DFT results

| Formula | Space group | System | Theory | Remark | Result |
|---|---|---|---|---|---|
| Mn2FePd | #123 | - | SevenNet-l3i5 (machine-learned potential) | - | lowest q = 0 optical phonon frequency ν_opt (minus sign if imaginary) 117.5 cm^-1 |
| HgMnSi | #216 | constrained to the AuMnSi lattice | DFT-r2SCAN | - | lowest q = 0 optical phonon frequency ν_opt (minus sign if imaginary) 200.7 cm^-1 |
| CsH2AsO4 | #11 | - | MACE-MPA-0 (machine-learned potential) | - | lowest q = 0 optical phonon frequency ν_opt (minus sign if imaginary) -498.5 cm^-1 |
| Ge3Si5 | Amm2 | - | DFT-r2SCAN | - | lowest q = 0 optical phonon frequency ν_opt (minus sign if imaginary) 82.60 cm^-1 |
| In4Al2N5P | #8 | - | PET-OMAD-S (machine-learned potential) | - | lowest q = 0 optical phonon frequency ν_opt (minus sign if imaginary) 66.92 cm^-1 |
| anti-CdCl2-type Cs2O | R-3m | +2.4% biaxial strain in the (0001) plane | DFT (LDA) | - | lowest q = 0 optical phonon frequency ν_opt (minus sign if imaginary) 53.99 cm^-1 |
| PbSnO2 | P4mm | - | SevenNet-l3i5+D3(BJ) (machine-learned potential) | - | lowest q = 0 optical phonon frequency ν_opt (minus sign if imaginary) 95.24 cm^-1 |
| WZ AlAs | - | [1-100] axis strained uniaxially by +1.5% | CHGNet 0.3.0 (machine-learned potential) | - | lowest q = 0 optical phonon frequency ν_opt (minus sign if imaginary) 57.54 cm^-1 |
| NbP | #109 | under biaxial strain of -4.5% in the (100) plane, other dimensions fixed | DFT-PBE | - | lowest q = 0 optical phonon frequency ν_opt (minus sign if imaginary) 199.2 cm^-1 |
| PtRu3SiGe3 | Pm | - | SevenNet-l3i5 (machine-learned potential) | - | lowest q = 0 optical phonon frequency ν_opt (minus sign if imaginary) 73.79 cm^-1 |
| HCdOCl | #186 | [11-20] axis strained uniaxially by +2.4% | DFT-PBE | - | lowest q = 0 optical phonon frequency ν_opt (minus sign if imaginary) 14.60 cm^-1; average electronic part of the relative permittivity 3.484; n_avg (long-wavelength limit, mean over directions) 1.867 |
| tetragonal ZrOS | #129 | under biaxial strain of +2% in the (001) plane, other dimensions fixed | DFT-PBE | - | lowest q = 0 optical phonon frequency ν_opt (minus sign if imaginary) 149.9 cm^-1 |
| LiCa3MgB3N6 | #166 | - | DFT-PBEsol | - | lowest q = 0 optical phonon frequency ν_opt (minus sign if imaginary) 125.9 cm^-1; average electronic part of the relative permittivity 4.608; n_avg (long-wavelength limit, mean over directions) 2.147; optical birefringence (extraordinary minus ordinary) -0.037 |
| Sc2Ge2Te5 | #164 | - | DFT (LDA) | - | lowest q = 0 optical phonon frequency ν_opt (minus sign if imaginary) 38.66 cm^-1 |
| cubic CaMoO3 | - | - | PBEsol+U | - | lowest q = 0 optical phonon frequency ν_opt (minus sign if imaginary) -72.79 cm^-1 |
| CrB-type SrSi | #63 | - | DFT-PBE | - | lowest q = 0 optical phonon frequency ν_opt (minus sign if imaginary) 107.3 cm^-1 |
| LiCaGaAs2 | #156 | (0001) in-plane biaxial strain of -3.6% | PBE+D3 | - | lowest q = 0 optical phonon frequency ν_opt (minus sign if imaginary) 85.06 cm^-1 |
| rutile WO2 | - | - | DFT-PBE | - | lowest q = 0 optical phonon frequency ν_opt (minus sign if imaginary) 142.9 cm^-1 |
| Au2NaClBr2 | #156 | - | DFT-PBE | - | lowest q = 0 optical phonon frequency ν_opt (minus sign if imaginary) -76.98 cm^-1 |
| RuCoAl2 | #123 | +6.75% shear, axes [110] and [001] | DFT-PBEsol | - | lowest q = 0 optical phonon frequency ν_opt (minus sign if imaginary) 179.8 cm^-1 |
| Ag3Cu3Sn2 | #38 | - | SevenNet-0 (machine-learned potential) | - | lowest q = 0 optical phonon frequency ν_opt (minus sign if imaginary) 33.20 cm^-1 |
| PbS | - | sheet, on the lattice of PbSe | PET-MAD-S 1.6 (machine-learned potential) | - | lowest q = 0 optical phonon frequency ν_opt (minus sign if imaginary) -64.53 cm^-1 |
| InGaP2 | P-4m2 | on the lattice of InGaAs2 | vdW-DF2 | - | lowest q = 0 optical phonon frequency ν_opt (minus sign if imaginary) 70.57 cm^-1 |
| LuTaO4 | P2/c | - | DFT-r2SCAN | - | lowest q = 0 optical phonon frequency ν_opt (minus sign if imaginary) 93.02 cm^-1 |
| ReMn3Zn4 | #123 | - | MACE-MPA-0 (machine-learned potential) | - | lowest q = 0 optical phonon frequency ν_opt (minus sign if imaginary) -72.01 cm^-1 |
| In2Cu | #225 | [001] axis strained uniaxially by +1.6% | PET-OMat-S (machine-learned potential) | - | lowest q = 0 optical phonon frequency ν_opt (minus sign if imaginary) 103.0 cm^-1 |
| hexagonal WC | - | - | DFT-PBE | - | lowest q = 0 optical phonon frequency ν_opt (minus sign if imaginary) 578.3 cm^-1 |
| HfSiSe | #129 | (001) in-plane biaxial strain of +1% | PET-OMat-S (machine-learned potential) | - | lowest q = 0 optical phonon frequency ν_opt (minus sign if imaginary) 90.30 cm^-1 |
| BiTaC2 | R3m | - | MACE-MPA-0+D3(BJ) (machine-learned potential) | doubtful: it relaxed to a cell whose proportions differ from the given one's by over 8% | lowest q = 0 optical phonon frequency ν_opt (minus sign if imaginary) 45.24 cm^-1 |
| ordered HgSe0.5S0.5 | #115 | (100) in-plane biaxial strain of -1.2% | SevenNet-l3i5 (machine-learned potential) | - | lowest q = 0 optical phonon frequency ν_opt (minus sign if imaginary) 16.99 cm^-1 |
| InLiO | P4/mmm | at 2.5 GPa | PET-MAD-S 1.6 (machine-learned potential) | - | lowest q = 0 optical phonon frequency ν_opt (minus sign if imaginary) 145.5 cm^-1 |
| LiZnB2 | #187 | - | SevenNet-l3i5 (machine-learned potential) | - | lowest q = 0 optical phonon frequency ν_opt (minus sign if imaginary) -166.7 cm^-1 |